{"formula": "Ba2BiSbO6", "sg": "C2/m", "xc": "DFT-HSE06", "absorption edge at α = 10 μm⁻¹ [eV]": 3.942, "reflectivity R(λ = 589 nm) [%]": 14.26, "real refractive index (589 nm)": 2.213, "extinction coefficient at 589 nm": 0.000, "real refractive index (193 nm)": 2.044, "extinction coefficient at 193 nm": 0.827}
{"formula": "SrLaAu3 intermetallic", "sg": "Cmcm", "case": "(001) surface, 6.9 Å film", "xc": "DFT-PBEsol", "γ_surf [J/m^2]": 0.94}
{"formula": "Zr2InN", "sg": "P63/mmc", "case": "W substituting for Zr, 1 in 16", "xc": "DFT-r2SCAN", "lattice parameter along the a axis [Å]": 3.266, "unit cell dimension c [Å]": 14.90, "⟨dNN⟩ (dopant site, 3-fold coordination) [Å]": 2.217, "ΔV/V (per-atom volumes) [%]": -1.580}
{"formula": "HfSi2C3", "sg": "Imm2", "case": "(100) surface, 8.0 Å film", "xc": "DFT-r2SCAN", "ionization energy [eV]": 4.45}
{"formula": "TaTi2Fe intermetallic", "sg": "Ama2", "xc": "DFT (LDA)", "remark": "doubtful: it includes the strain energy of another functional's geometry", "excess enthalpy over a mechanical mixture of Pm-3n Ta3Fe and Pm-3n Ti3Fe [meV atom⁻¹]": -13.82}
{"formula": "CaPd3Bi intermetallic", "sg": "Imma", "case": "neutral Pd antisite on the Bi site, 30-atom cell", "xc": "HSEsol", "near-Fermi-level density of states (DOS, window half-width ≈ 0.4 eV) [states/eV per atom]": 0.343}
{"formula": "Sc4Rh2PdZn", "sg": "R-3m", "case": "neutral Rh-on-Pd antisite, 32-atom cell, from the pure elements", "xc": "GAM", "remark": "doubtful: it includes the strain energy of another functional's geometry", "formation energy [eV]": -0.50}
{"formula": "YAM (yttrium aluminium monoclinic)", "case": "neutral missing Al atom (site 2 of 2), 60-atom cell", "xc": "DFT-PBEsol", "net μ_spin per cell [μB]": 3, "largest atomic spin magnetic moment [μB]": 0.631}
{"formula": "yttrium copper telluride (Y2Cu2Te)", "sg": "P-6m2", "case": "Mn dopant on a Cu site (site 2 of 2), 25% Mn", "xc": "DFT-HSE06", "near-Fermi-level density of states (DOS, window half-width ≈ 0.4 eV) [states/eV per atom]": 0.443, "spin polarization around the Fermi energy [%]": -7.58, "largest atomic spin magnetic moment [μB]": 4.182}
{"formula": "barium titanium manganese oxide (Ba3Ti2MnO9)", "sg": "P-3m1", "case": "neutral Li in an interstitial position, 45-atom cell, from the pure elements", "xc": "r²SCAN+rVV10", "formation energy [eV]": 0.10}
{"formula": "LaPt4Ni", "sg": "P-31m", "case": "Ir substituting for Pt (6-fold site), 1 in 24", "xc": "r²SCAN+SOC", "near-Fermi-level density of states (DOS, window half-width ≈ 0.4 eV) [states/eV per atom]": 0.727}
{"formula": "In5AlPSb5", "sg": "P1", "case": "Cd dopant on an In site (site 2 of 5), 1 in 20", "xc": "AM05", "remark": "doubtful: it includes the strain energy of another functional's geometry", "substitutional energy [eV]": 0.33}
{"formula": "TaNi9Zn2", "sg": "P4/mmm", "case": "Ga substituting for Zn, 1 in 8", "xc": "PET-OMat-S (machine-learned potential)", "substitutional energy [eV]": -0.68}
{"formula": "Y4AgAl3 intermetallic", "case": "film with its surfaces parallel to the (110) planes, about 10 Å thick, with In for the outermost Al", "xc": "DFT-r2SCAN", "workfunction [eV]": 3.36}
{"formula": "scandium sulfide (Sc3S2)", "sg": "R-3m", "xc": "DFT-HSE06", "near-Fermi-level density of states (DOS, window half-width ≈ 0.2 eV) [states/eV per atom]": 0.594}
{"formula": "Mg2AlTaN4", "sg": "Pmn21", "xc": "DFT-HSE06", "calculated widest DOS gap near the Fermi level EF [eV]": 4.666, "calculated electronic gap between occupied and empty levels [eV]": 4.666}
{"formula": "BaMg2PtAu intermetallic", "sg": "I4mm", "case": "neutral C in an interstitial position, 25-atom cell", "xc": "mBEEF", "near-Fermi-level density of states (DOS, window half-width ≈ 0.4 eV) [states/eV per atom]": 0.389}
{"formula": "Cd2OS", "sg": "Pnma", "case": "neutral Cd interstitial, 32-atom cell", "xc": "BEEF-vdW", "net μ_spin per cell [μB]": 0.000, "largest atomic spin magnetic moment [μB]": 0.000}
{"formula": "FeRu3Ga2 intermetallic", "sg": "Amm2", "xc": "DFT-HSE06", "near-Fermi-level density of states (DOS, window half-width ≈ 0.4 eV) [states/eV per atom]": 0.353, "spin polarization around the Fermi energy [%]": -8.43, "largest atomic spin magnetic moment [μB]": 3.485}
{"formula": "B4PAs2Sb", "sg": "R3m", "case": "(11-20) surface, 6.8 Å film", "xc": "MVS", "ionization energy [eV]": 5.48}
{"formula": "niobium indium gallium boride (Nb4InGaB2)", "sg": "P-6m2", "case": "Cd dopant on an In site, 1 in 4", "xc": "PET-OMat-S (machine-learned potential)", "substitutional energy [eV]": 0.53}
{"formula": "BaMg3La2 intermetallic", "sg": "P4/mmm", "case": "(110) surface, 11.3 Å film", "xc": "DFT-HSE06", "remark": "doubtful: it includes the strain energy of another functional's geometry", "γ_surf [J/m^2]": 0.65}
{"formula": "magnesium rhodium nickel antimonide (Mg2RhNiSb2)", "sg": "C2/c", "case": "Bi dopant on a Sb site, 1 in 8", "xc": "HISS", "near-Fermi-level density of states (DOS, window half-width ≈ 0.4 eV) [states/eV per atom]": 0.325}
{"formula": "BaIn2Te4", "sg": "P4/nbm", "xc": "DFT-PBEsol", "calculated bandgap energy [eV]": 0.67}
{"formula": "Rh8Pt intermetallic", "sg": "I4/mmm", "case": "(100) surface, 8.1 Å film", "xc": "DFT-HSE06", "remark": "doubtful: it includes the strain energy of another functional's geometry", "γ_surf [J/m^2]": 2.50}
{"formula": "Ru5Pt intermetallic", "sg": "P-6m2", "xc": "r²SCAN+SOC", "near-Fermi-level density of states (DOS, window half-width ≈ 0.2 eV) [states/eV per atom]": 0.886}
{"formula": "Hf3S2Se2Te2", "sg": "C2", "xc": "HSE06+D3", "lattice parameter along the a axis [Å]": 6.522, "length of lattice vector b [Å]": 11.29, "unit cell dimension c [Å]": 6.616, "volumetric mass density [g cm⁻³]": 6.919, "mean nearest-neighbor separation [Å]": 2.628, "β (conventional cell) [deg]": 93.37}
{"formula": "MgV2Ir3 intermetallic", "sg": "P4/mmm", "case": "(101) surface, 8.2 Å film", "xc": "HISS", "near-Fermi-level density of states (DOS, window half-width ≈ 0.2 eV) [states/eV per atom]": 0.410}
{"formula": "TiTa4Mo5 intermetallic", "sg": "P4/mmm", "case": "(110) surface, 9.0 Å film", "xc": "r²SCAN+D3(BJ)-ATM", "workfunction [eV]": 4.68}
{"formula": "lacunar spinel V4GaSe8", "sg": "F-43m", "case": "(001) surface, 15.1 Å film", "xc": "DFT-r2SCAN", "mean nearest-neighbor separation [Å]": 2.414, "slab thickness between the outermost nuclei [Å]": 13.12, "minimum nearest-neighbour distance [Å]": 2.329}
{"formula": "cubic calcium difluoride", "case": "Mg dopant on a Ca site, 1 in 16", "xc": "DFT-HSE06", "calculated widest DOS gap near the Fermi level EF [eV]": 9.201, "calculated electronic gap between occupied and empty levels [eV]": 9.201, "experimental value": "undoped CaF2 (Fm-3m): band gap = 12.2 eV"}
{"formula": "MnCoPt2Ni2 intermetallic", "sg": "P2/m", "case": "(001) surface, 12.7 Å film", "xc": "HISS", "net magnetic moment μ [μB per atom]": 1.49}